N_O near the a-HfO2/a-InGa3Zn2O8 interface, depth in a-InGa3Zn2O8 = 2.3 Å, relative to interface 1 by HISS (remark: one site in one model; shallow levels aren't counted; includes a wider rearrangement of the stack; a more oxidized form may be more stable; its depth differs with its charge) → stable charge state at the VBM of amorphous InGa3Zn2O8 5 e, stable charge state with the Fermi level at the conduction band minimum of a-InGa3Zn2O8 -1 e